Simulation summary

According to rev-vdW-DF2, CoCp(CO) adsorbed on Al/Co-terminated CoAl(110) has a shortest Co-Al distance (adsorbate Co, surface Al) of 2.38 Å, a shortest bond from adsorbate Co to surface Co of 2.56 Å, a shortest C-Co distance (adsorbate C, surface Co) of 1.89 Å, a shortest C-Al distance (adsorbate C, surface Al) of 2.26 Å, a shortest O-Co distance (adsorbate O, surface Co) of 2.07 Å and a max. Co-C bond length (adsorbate) of 2.12 Å.